{"formula": "a-InGaZnO4 (cooling rate 270 K/ps)", "case": "Zn atom (bonded to 4 O; 3.02 Å from the defect) at interstitial H (charge -1; as a hydroxyl; nearest metals Ga at 2.3 Å, Ga at 2.6 Å, In at 2.9 Å, Ga at 2.9 Å and Zn at 3.0 Å)", "xc": "LAK on r2SCAN geometries", "remark": "such values missed their lab check; a learned potential made the glass; metals trap two of the electrons, and in HSE06 such forms are almost never as stable as charge +1; includes a lasting rearrangement of the glass", "quadrupole coupling C_Q of ⁶⁷Zn [MHz]": -21.8}